Compound & Space group & Case & experiment & Functional & Result \\
\hline
CsKMnF2Cl4 & #119 & - & - & r²SCAN+rVV10 & highest spin moment of any atom 2.667 Bohr magnetons \\
MnAlF5 & Immm & +0.8% biaxial strain in the (100) plane & unstrained MnAlF5 (phase not stated): ordered moment 4.05 μB (for Mn, 1.2 K) & HSE06 & highest spin moment of any atom 4.424 Bohr magnetons; energy relative to the unstrained structure 1.117 meV atom⁻¹; mean biaxial stress (tension positive) 1.790 GPa \\